Calculated properties

We ran binary-encounter-Bethe (BEB) theory on Hartree-Fock orbitals with an ωB97M-V threshold on gaseous SiF3Br (name: bromotrifluorosilane) (remark: not checked against measurements; its ionization threshold is unsure) and found that its total ionisation cross section σ_ion for 15 eV electrons is 0.647 Å², its total ionisation cross section σ_ion for 20 eV electrons is 1.88 Å², its total ionisation cross section σ_ion for 30 eV electrons is 4.47 Å², its total ionisation cross section σ_ion for 50 eV electrons is 7.04 Å², its total ionisation cross section σ_ion for 70 eV electrons is 7.91 Å² and its total ionisation cross section σ_ion for 100 eV electrons is 8.11 Å². We ran r²SCAN on I trapped at a vacancy of Cu in tetragonal Al2Cu (I4/mcm) (I next to 3 Cu and 10 Al, one Al atom moved from its own site to a site of Cu) and found that its smallest ħω of the three localized I modes in a rigid host lattice is 11 meV, its I LVM energy (middle of 3 modes, fixed host) is 13 meV and its ħω_max of the three I modes (fixed host) is 16 meV.